{"compound": "SiH4* → SiH3* + H* on Si-terminated Mo3Si(110) with 8.9 Si/nm² preadsorbed", "system": "in-plane cell area 1.35 nm²", "method": "optB88-vdW//rev-vdW-DF2", "remark": "the same calculation in rev-vdW-DF2 missed its lab check on clean surfaces' barriers", "activation energy from the adsorbed reactant [eV]": 0.60, "transition-state energy relative to the separately adsorbed products [eV]": 1.41, "Ea,app (from the gas-phase reactant) [eV]": 0.26}